With DFT (r2SCAN), we obtain for AgRu5Y6 (Immm) a (ρλ)_max (worst transport axis) of 13.5 ×10⁻¹⁶ Ω m².
With DFT (r2SCAN), we obtain for YSc3Pd2 (Pmc21) a (ρλ)_max (worst transport axis) of 37.4 ×10⁻¹⁶ Ω m².
With DFT (r2SCAN), we obtain for Ca3GaAl3 (C2/m) a (ρλ)_max (worst transport axis) of 38.0 ×10⁻¹⁶ Ω m².
Calculations on BaRu2P2 (I4/mmm) with DFT (r2SCAN) yield a (ρλ)_max (worst transport axis) of 34.4 ×10⁻¹⁶ Ω m².
Calculations on AlRh2Sc6 (Immm) with DFT (r2SCAN) yield a (ρλ)_max (worst transport axis) of 41.3 ×10⁻¹⁶ Ω m².
With DFT (r2SCAN), we obtain for Ag4ScY3 (P4/mmm) a (ρλ)_max (worst transport axis) of 16.6 ×10⁻¹⁶ Ω m².
Calculations on Ga2VTi2 (P4/mbm) with DFT (r2SCAN) yield a (ρλ)_max (worst transport axis) of 45.4 ×10⁻¹⁶ Ω m².
Calculations on Al5Ir2 (P63/mmc) with DFT (r2SCAN) yield a (ρλ)_max (worst transport axis) of 85.9 ×10⁻¹⁶ Ω m².